vdW-DF-cx predicts that HfZr5S2Se10 (space group P1) (remark: doubtful: it includes the strain energy of another functional's geometry) has an alloy formation enthalpy from the P31m parent compounds Zr3SSe5 and Hf3SSe5 of -0.166 meV atom⁻¹.